According to BLYP, a neutral O vacancy in α-PbO2-type SnO2 (Pbcn) (48-atom cell, O-rich) (remark: doubtful: it includes the strain energy of another functional's geometry) has a defect formation energy of 3.10 eV. At the MACE-MPA-0 (machine-learned potential) level, a neutral C interstitial in trigonal I6TiV (P-31m) (supercell size: 24 atoms, reference: pure elements) (remark: doubtful: it includes the strain energy of another functional's geometry) shows a defect formation energy of 3.06 eV. At the rSCAN level, a neutral S interstitial in monoclinic Pb3S5Sn2 (C2/m) (supercell size: 30 atoms, reference: pure elements) (remark: doubtful: it includes the strain energy of another functional's geometry) shows a defect formation energy of 1.02 eV. At the WC level, a neutral Si monovacancy (site 2 of 4) in monoclinic Si8TaW3 (C2/m) (supercell size: 36 atoms, reference: pure elements) (remark: doubtful: it includes the strain energy of another functional's geometry) shows a defect formation energy of 3.13 eV. According to DFT (r2SCAN), neutral antisite P on the Te sublattice in a sheet of FePTe3 (supercell size: 30 atoms, reference: pure elements) (remark: doubtful: it includes the strain energy of another functional's geometry) has a defect formation energy of 0.38 eV. According to PET-OMAD-S (machine-learned potential), a neutral C-on-Si antisite (site 2 of 2) in TiSiC2 (P3m1) (32-atom cell, from the pure elements) has a defect formation energy of 4.31 eV. At the DFT-PBE level, neutral antisite Zn on the Al sublattice in cubic Al4MgO8Zn (F-43m) (supercell size: 28 atoms, reference: pure elements) (remark: doubtful: it includes the strain energy of another functional's geometry) shows a defect formation energy of 6.12 eV. According to WC, a neutral C monovacancy (next to 6 Hf) in rhombohedral C2HfTa (R-3m) (supercell size: 32 atoms, reference: pure elements) (remark: doubtful: it includes the strain energy of another functional's geometry) has a defect formation energy of 1.71 eV.